Simulation summary

| Crystal | Space group | Theory | Result |
|---|---|---|---|
| LaCu7O12 | Im-3 | r2SCAN | splitting between the top valence band and the next same-spin band 0.00 eV |
| Cs2CaTe2 | Ibam | r2SCAN+rVV10 | electron effective mass along [001] 0.28 m_0; electron effective mass m_e* along the a direction 0.32 m_0; electron effective mass m_e* along the b direction 0.37 m_0 |
| Mg6CdZnO8 | P4/mmm | HSE06 | calculated band gap E_g 3.0 eV |
| CaC2S2O6F6 | R-3 | r2SCAN+rVV10 | mean Ca Bader volume 11.9 Å3; mean C Bader volume 3.2 Å3; mean S Bader volume 4.9 Å3; mean O Bader volume 18.1 Å3; mean F Bader volume 15.9 Å3 |